First-principles data

Crystal; Symmetry; System; Method; Remark; Integrated p spin density inside the atomic PAW sphere [electrons]
θ-Al₂O₃; C2/m; Vac_O-N_O complex, charge 0, spin 1/2, on the O site with 3 Al at a mean 1.83 Å and the O site with 4 Al at a mean 1.93 Å, about Cs symmetry, nucleus: O with 4 Al at 1.78 to 1.99 Å, 1.78 Å from the atom with the most spin; HSE06 hybrid DFT; this charge is never the stable one; 0.015
wurtzite AlN; P6₃mc; Nᵢ-Y_Al complex, charge +2, spin 1/2, about C1 symmetry, nucleus: N with 1 N at 1.19 Å, 2 Al at 1.96 to 2.00 Å and 1 Y at 2.42 Å, part of the defect, 1.19 Å from the atom with the most spin; HSE06 hybrid DFT; -; 0.182
m-HfO₂; -; Br_O center, charge +2, spin 1/2, on the O site with 3 Hf at a mean 2.08 Å, about C1 symmetry, nucleus: O with 3 Hf at 2.04 to 2.15 Å, 2.64 Å from the atom with the most spin; HSE06 hybrid DFT; this charge is never the stable one; 0.031